DFT results

Boltzmann equation in PET-MAD, on a structure that the potential relaxed and DFT didn't predicts that BaCaSb2Zn2 (space group P6_3/mmc) (temperature: 300) has a relative coherence contribution to the lattice thermal conductivity at 300 K (BTE, machine-learned potential) of 7 %, a relative contribution of four-phonon processes to the scattering of heat-carrying modes at 300 K, from the Boltzmann transport equation with a machine-learned potential of 8 % and a mean free path above which phonons carry half of the heat at 300 K (Boltzmann transport, machine-learned potential) of 14.7 nm. Boltzmann equation in PET-OMat, on a structure that the potential relaxed and DFT didn't predicts that NiSb2Sc2 (space group P-4m2) (temperature: 300, grain: 50) has a relative coherence contribution to the lattice thermal conductivity at 300 K (BTE, machine-learned potential) of 1 %, a relative contribution of four-phonon processes to the scattering of heat-carrying modes at 300 K, from the Boltzmann transport equation with a machine-learned potential of 6 %, a mean free path above which phonons carry half of the heat at 300 K (Boltzmann transport, machine-learned potential) of 41.2 nm and a κ_l,avg (grain size 50 nm, 300 K, MLIP-BTE) of 3.66 W m⁻¹ K⁻¹. Boltzmann equation in PET-MAD, on a structure that the potential relaxed and DFT didn't predicts that K2PtTe2 (space group Immm) (temperature: 300) has a relative coherence contribution to the lattice thermal conductivity at 300 K (BTE, machine-learned potential) of 3 %, a relative contribution of four-phonon processes to the scattering of heat-carrying modes at 300 K, from the Boltzmann transport equation with a machine-learned potential of 14 % and a mean free path above which phonons carry half of the heat at 300 K (Boltzmann transport, machine-learned potential) of 25.9 nm. Boltzmann equation in PET-MAD, on a structure that the potential relaxed and DFT didn't predicts that CsLi2Sb (space group Pmmn) (temperature: 300) has a relative coherence contribution to the lattice thermal conductivity at 300 K (BTE, machine-learned potential) of 6 %, a relative contribution of four-phonon processes to the scattering of heat-carrying modes at 300 K, from the Boltzmann transport equation with a machine-learned potential of 30 % and a mean free path above which phonons carry half of the heat at 300 K (Boltzmann transport, machine-learned potential) of 8.7 nm. Boltzmann equation in PET-MAD, on a structure that the potential relaxed and DFT didn't gives AgAsCu2Se4 (space group Pmn2_1) (temperature: 300) a relative coherence contribution to the lattice thermal conductivity at 300 K (BTE, machine-learned potential) of 11 %, a relative contribution of four-phonon processes to the scattering of heat-carrying modes at 300 K, from the Boltzmann transport equation with a machine-learned potential of 17 % and a mean free path above which phonons carry half of the heat at 300 K (Boltzmann transport, machine-learned potential) of 33.3 nm. Boltzmann equation in PET-MAD, on a structure that the potential relaxed and DFT didn't predicts that AgS7SiY3 (space group P6_3) (temperature: 300) has a relative coherence contribution to the lattice thermal conductivity at 300 K (BTE, machine-learned potential) of 22 %, a relative contribution of four-phonon processes to the scattering of heat-carrying modes at 300 K, from the Boltzmann transport equation with a machine-learned potential of 6 %, a mean free path above which phonons carry half of the heat at 300 K (Boltzmann transport, machine-learned potential) of 13.9 nm, a phonon thermal conductivity along a at 300 K from the BTE with MLIP force constants of 1.02 W m⁻¹ K⁻¹, a b-axis lattice thermal conductivity at 300 K (machine-learned interatomic potential, phonon BTE) of 1.02 W m⁻¹ K⁻¹ and a phonon thermal conductivity along the c axis at 300 K from the BTE with an ML potential of 1.90 W m⁻¹ K⁻¹. Boltzmann equation in PET-MAD, on a structure that the potential relaxed and DFT didn't gives F6PtRa (space group R-3) (temperature: 300) a relative coherence contribution to the lattice thermal conductivity at 300 K (BTE, machine-learned potential) of 7 %, a relative contribution of four-phonon processes to the scattering of heat-carrying modes at 300 K, from the Boltzmann transport equation with a machine-learned potential of 12 % and a mean free path above which phonons carry half of the heat at 300 K (Boltzmann transport, machine-learned potential) of 11.9 nm. Boltzmann equation in PET-MAD, on a structure that the potential relaxed and DFT didn't gives KAgO2 (space group Cmcm) (temperature: 300) a relative coherence contribution to the lattice thermal conductivity at 300 K (BTE, machine-learned potential) of 6 %, a relative contribution of four-phonon processes to the scattering of heat-carrying modes at 300 K, from the Boltzmann transport equation with a machine-learned potential of 17 % and a mean free path above which phonons carry half of the heat at 300 K (Boltzmann transport, machine-learned potential) of 7.9 nm. Boltzmann equation in PET-MAD, on a structure that the potential relaxed and DFT didn't gives Cs5TaCu2P4 (space group P21/c) (temperature: 300) a relative coherence contribution to the lattice thermal conductivity at 300 K (BTE, machine-learned potential) of 54 %, a relative contribution of four-phonon processes to the scattering of heat-carrying modes at 300 K, from the Boltzmann transport equation with a machine-learned potential of 14 % and a mean free path above which phonons carry half of the heat at 300 K (Boltzmann transport, machine-learned potential) of 1.6 nm. Boltzmann equation in PET-MAD, on a structure that the potential relaxed and DFT didn't gives Be2KRbSb2 (space group P-6m2) (temperature: 300, grain: 50) a relative coherence contribution to the lattice thermal conductivity at 300 K (BTE, machine-learned potential) of 0.0 %, a relative contribution of four-phonon processes to the scattering of heat-carrying modes at 300 K, from the Boltzmann transport equation with a machine-learned potential of 33 %, a mean free path above which phonons carry half of the heat at 300 K (Boltzmann transport, machine-learned potential) of 25.5 nm and a κ_l,avg (grain size 50 nm, 300 K, MLIP-BTE) of 3.5 W m⁻¹ K⁻¹. Boltzmann equation in PET-MAD, on a structure that the potential relaxed and DFT didn't gives magnesium scandium sulfide (space group Fd-3m) (temperature: 300, grain: 50) a relative coherence contribution to the lattice thermal conductivity at 300 K (BTE, machine-learned potential) of 3 %, a relative contribution of four-phonon processes to the scattering of heat-carrying modes at 300 K, from the Boltzmann transport equation with a machine-learned potential of 5 %, a mean free path above which phonons carry half of the heat at 300 K (Boltzmann transport, machine-learned potential) of 88.8 nm and a κ_l,avg (grain size 50 nm, 300 K, MLIP-BTE) of 4.65 W m⁻¹ K⁻¹. Boltzmann equation in PET-MAD, on a structure that the potential relaxed and DFT didn't predicts that barium bromoiodide (space group Pnma) (temperature: 300) has a relative coherence contribution to the lattice thermal conductivity at 300 K (BTE, machine-learned potential) of 15 %, a relative contribution of four-phonon processes to the scattering of heat-carrying modes at 300 K, from the Boltzmann transport equation with a machine-learned potential of 14 % and a mean free path above which phonons carry half of the heat at 300 K (Boltzmann transport, machine-learned potential) of 8.1 nm. Boltzmann equation in PET-MAD, on a structure that the potential relaxed and DFT didn't gives B2CaS4 (space group I422) (temperature: 300) a relative coherence contribution to the lattice thermal conductivity at 300 K (BTE, machine-learned potential) of 3 %, a relative contribution of four-phonon processes to the scattering of heat-carrying modes at 300 K, from the Boltzmann transport equation with a machine-learned potential of 7 % and a mean free path above which phonons carry half of the heat at 300 K (Boltzmann transport, machine-learned potential) of 14.3 nm. Boltzmann equation in PET-MAD, on a structure that the potential relaxed and DFT didn't gives Cu2AlRhO4 (space group P2/m) (temperature: 300) a relative coherence contribution to the lattice thermal conductivity at 300 K (BTE, machine-learned potential) of 0.0 %, a relative contribution of four-phonon processes to the scattering of heat-carrying modes at 300 K, from the Boltzmann transport equation with a machine-learned potential of 11 % and a mean free path above which phonons carry half of the heat at 300 K (Boltzmann transport, machine-learned potential) of 90.8 nm. Boltzmann equation in PET-MAD, on a structure that the potential relaxed and DFT didn't gives As2Ga2Si (space group Imm2) (temperature: 300, grain: 50) a relative coherence contribution to the lattice thermal conductivity at 300 K (BTE, machine-learned potential) of 1 %, a relative contribution of four-phonon processes to the scattering of heat-carrying modes at 300 K, from the Boltzmann transport equation with a machine-learned potential of 8 %, a mean free path above which phonons carry half of the heat at 300 K (Boltzmann transport, machine-learned potential) of 228.7 nm and a κ_l,avg (grain size 50 nm, 300 K, MLIP-BTE) of 6.91 W m⁻¹ K⁻¹. Boltzmann equation in PET-MAD, on a structure that the potential relaxed and DFT didn't gives CaPSY (space group R3m) (temperature: 300) a relative coherence contribution to the lattice thermal conductivity at 300 K (BTE, machine-learned potential) of 1 %, a relative contribution of four-phonon processes to the scattering of heat-carrying modes at 300 K, from the Boltzmann transport equation with a machine-learned potential of 10 % and a mean free path above which phonons carry half of the heat at 300 K (Boltzmann transport, machine-learned potential) of 22.2 nm.